SrAlSiH, (11-20)-oriented film, ~8 Å thick, outermost H replaced by Br
functional: DFT-HSE06
calculated smallest direct gap: 1.421 eV

NaLaTi2O6 (sodium lanthanum titanium oxide) (space group #31), neutral point defect v_O (site 2 of 4), 40-atom simulation cell
functional: DD-RSH-CAM
remark: doubtful
net spin moment of the cell: 2 μB

Ti2RhSi2 (titanium rhodium silicide) (space group #127), point defect Ga_Si, 1/12 substitution
functional: r2SCAN+SOC
remark: doubtful: it includes the strain energy of another functional's geometry
substitution energy: 0.80 eV

Ta2VC2 (tantalum vanadium carbide), (11-20)-oriented film, ca. 9 Å thick, in the ordered crystal's own setting
functional: SCAN+rVV10
work function: 3.69 eV

rock-salt CdS (space group Fm-3m), Cr substituting for Cd, 1 in 27
functional: DD-RSH-CAM
net spin moment of the cell: 4 μB
largest spin moment on one atom: 3.297 μB

RbLiSnF6 (space group P312)
functional: SevenNet-l3i5 (machine-learned potential)
bulk modulus: 26 GPa

AgAuN2O6 (space group #3)
functional: DFT (LDA)
remark: doubtful: it includes the strain energy of another functional's geometry
formation energy: -0.31 eV per atom

Y2Sc2CdIn11 (space group Cm), far pair
functional: DFT-r2SCAN
shortest distance between the two Cd atoms: 5.594 Å

intermetallic MgCu5, (110)-oriented film, thickness ≈ 10 Å, indexed as {311} in the underlying cubic cell, Au substituted for the outermost Cu
functional: SOGGA
density of states within about 0.2 eV of the Fermi level: 0.283 states/eV per atom

MgAlB4 (magnesium aluminum boride) (space group #191), point defect Sn_Mg, 1/4 substitution
functional: DFT-PBEsol
density of states within about 0.4 eV of the Fermi level: 0.110 states/eV per atom

Rb2NiBr4Cl2 (space group #139), point defect Co_Ni, 1/4 substitution
functional: SevenNet-0 (machine-learned potential)
substitution energy: -0.05 eV

WSi (tungsten silicide), (101)-oriented film, ~11 Å thick, outermost Si replaced by C
functional: DFT-HSE06
calculated band gap: 0.00 eV

intermetallic WRh3 (space group #59)
functional: DFT-HSE06
density of states within about 0.2 eV of the Fermi level: 0.623 states/eV per atom

MgV2HfO6 (magnesium vanadium hafnium oxide) (space group #146), point defect Sb_Hf, 1/4 substitution
functional: PBE0-1/3
remark: doubtful
calculated widest gap near the Fermi level: 2.714 eV

NiAs-type IrSn (space group P63/mmc), Sb substituting for Ir, 16.7% Sb
functional: r2SCAN+D3(BJ)-ATM
density of states within about 0.4 eV of the Fermi level: 0.452 states/eV per atom

intermetallic HfZrBi (space group #107), (110)-oriented surface, film 10.6 angstroms in thickness
functional: DFT-PBEsol
surface energy: 1.33 J/m²